First-principles data

Pb6S2Se3Te [P-1], neutral S monovacancy (V_S), supercell size: 36 atoms by DFT-r2SCAN → average outward breathing displacement of the defect's nearest neighbours -0.081 Å, max. displacement of host atoms 0.429 Å
CaNi2Ga [P63/mmc], (10-10) surface, 3.5 Å film by DFT-HSE06 (remark: doubtful) → density of states N(E) averaged over approximately EF ± 0.2 eV 0.593 states/eV per atom
ScAsS [P4/nmm], (100) surface, 7.3 Å film by SCAN+rVV10 → IP 5.2 eV
Pd2In3 [P-3m1], Y replacing Pd (Y_Pd), 1-in-18 replacement by DFT-r2SCAN → density of states N(E) averaged over approximately EF ± 0.4 eV 0.299 states/eV per atom